Simulation summary

* amorphous form of InGaZnO₄, In atom (bonded to 6 O; 2.82 Å from the defect) at interstitial H (charge -1; as a hydroxyl; nearest metals Zn at 2.4 Å, Zn at 2.5 Å, Ga at 2.5 Å, Ga at 2.5 Å and In at 2.8 Å): HSE06 on r²SCAN geometries (remark: such values missed their lab check, which had only other elements; a learned potential made the glass; metals trap two of the electrons, and in HSE06 such forms are almost never as stable as charge +1) C_Q (e²qQ/h) of ¹¹⁵In 135 MHz